DFT results

At the r2SCAN meta-GGA level, an In atom (bonded to 6 O; 3.92 Å from the defect) at an O vacancy holding one H (charge -1; as H on metal; the missing O was bonded to 2 In and 1 Zn; nearest metals In at 1.8 Å, In at 1.8 Å, Zn at 2.0 Å, Ga at 3.0 Å and Ga at 3.4 Å) in InGaZnO$_4$ quenched into the amorphous state at 3 K ps⁻¹ (remark: not checked against measurements; a learned potential made the glass; metals trap two of the electrons, and in HSE06 such forms are almost never as stable as charge +1; without the cell's charged background, about 0.2 eV higher per unit of positive charge; with the core hole its sign may differ) shows an initial-state In 1s core-level binding energy shift relative to the In average in the defect-free film of -0.10 eV and an initial-state In 1s core-level shift (CLS) from the same atom's binding energy in the pristine structure of 0.02 eV.